DFT results

CaSnO2S (No. 123) by PBEsol (remark: doubtful) → DOS within ~0.2 eV of EF 0.045 states/eV per atom
niobium nitride (NbN) (No. 225) by LDA (remark: doubtful) → DOS within ~0.2 eV of EF 0.435 states/eV per atom